{"formula": "YRhS", "sg": "F-43m, cubic", "xc": "SevenNet-0 (machine-learned potential)", "formation energy [eV/atom]": -0.8}
{"formula": "SrInAlGe2", "sg": "P3m1, trigonal", "xc": "HSE06", "formation energy [eV/atom]": -0.4}
{"formula": "RbCd2BO3Cl2", "sg": "R32, rhombohedral", "xc": "r2SCAN+D4", "formation energy [eV/atom]": -1.9}
{"formula": "Cs2Rb2Li2BiSb", "sg": "Pm", "xc": "r²SCAN", "formation energy [eV/atom]": -0.6}
{"formula": "CaMn2Si2N", "sg": "I4/mmm", "xc": "PBEsol", "remark": "not the ground state", "formation energy [eV/atom]": -0.6}
{"formula": "Hg2Zn4S3Se3", "sg": "P3m1, trigonal", "xc": "SevenNet-0 (machine-learned potential)", "formation energy [eV/atom]": -0.5}
{"formula": "Cs2GeP2", "sg": "Ibam, orthorhombic", "xc": "MS-PBEl", "formation energy [eV/atom]": -0.4}
{"formula": "Pt4GaSn", "sg": "P4/mmm, tetragonal", "xc": "PBEsol", "formation energy [eV/atom]": -0.4}
{"formula": "MgP2O6", "sg": "P-31m, trigonal", "xc": "PBEsol", "formation energy [eV/atom]": -2.3}
{"formula": "Hf2CP", "sg": "P63/mmc, hexagonal", "xc": "r2SCAN-L", "formation energy [eV/atom]": -1.2}
{"formula": "Ti6ZnSn2", "sg": "P-62m, hexagonal", "xc": "PBEsol", "formation energy [eV/atom]": -0.3}
{"formula": "In4PN2Sb", "sg": "Pm, monoclinic", "xc": "r2SCAN+SOC", "formation energy [eV/atom]": 0.0}
{"formula": "Na2HgSnS4", "sg": "I-4, tetragonal", "xc": "SevenNet-0 (machine-learned potential)", "formation energy [eV/atom]": -0.7}
{"formula": "Cs2Au2HfSe3S", "sg": "P1, triclinic", "xc": "rev-vdW-DF2", "remark": "doubtful: it includes the strain energy of another functional's geometry", "formation energy [eV/atom]": -1.0}
{"formula": "TiNiAs", "sg": "P63/mmc, hexagonal", "xc": "PET-OMat-S (machine-learned potential)", "formation energy [eV/atom]": -0.6}
{"formula": "In2ZrN2", "sg": "R-3m", "xc": "RPA@r2SCAN", "formation energy [eV/atom]": -0.6}